Calculated properties

HSE06 predicts that BaGa2HfO6 (R-3) has a formation energy of -2.67 eV per atom.
MACE-MPA-0 (machine-learned potential) gives Ir2PtNi (Pmm2) a formation energy of 0.00 eV per atom.
PET-OMAD-S (machine-learned potential) gives Ta$_{8}$Ru (I4/mmm) (-1.5% equibiaxial strain in (100)) an energy relative to the unstrained cell of 5.910 meV/atom and a mean in-plane stress, positive in tension of -3.826 GPa.
r²SCAN+D3(BJ)-ATM predicts that CdZr$_{3}$Se (Cmcm) has a density of states within about 0.2 eV of the Fermi level of 0.768 states/eV per atom.
r²SCAN predicts that NiBiNO (P4/nmm) (12 GPa) has a density of states within about 0.2 eV of the Fermi level of 0.214 states/eV per atom.
TASK predicts that CH$_{3}$N$_{3}$O$_{2}$Se (P-1) (8 GPa) has a theoretical smallest direct gap of 4.370 eV.
MACE-MPA-0+D3(BJ) (machine-learned potential) gives NbSBr$_{2}$ (C2) a bulk modulus of 26 GPa.
SOGGA11 predicts that Ti$_{3}$GeN$_{2}$ (P6$_{3}$/mmc) has a density of states within about 0.4 eV of the Fermi level of 0.522 states/eV per atom.
PBEsol gives GaAl$_{4}$P$_{2}$As$_{3}$ (R3m) (remark: without LO-TO splitting) a highest zone-center phonon frequency of 438 cm⁻¹.
r²SCAN+rVV10 predicts that SnCd$_{4}$Se$_{4}$Te (R3m) has a density of states within about 0.2 eV of the Fermi level of 0.126 states/eV per atom.
r²SCAN gives Co$_{4}$Cu$_{5}$Ni (P2/m) a density of states within about 0.2 eV of the Fermi level of 0.651 states/eV per atom, a spin polarisation near the Fermi level of -54.99 % and a largest spin moment on one atom of 1.925 μB.
PBEsol gives LuPd$_{3}$Au (P1) (P1-type order, 39% pairs of dissimilar atoms) a volume of 16.6 Å³ per atom.